According to PBEsol, the (100) surface of Ga2AlN2P (space group Imm2) (5.1 Å film) has an electron affinity of 4.21 eV.
According to HSE06, Li₂TlMnBr₆(100) surface (space group P1̄) (film 5.2 angstroms in thickness) has a magnetization M of 0.40 μB per atom.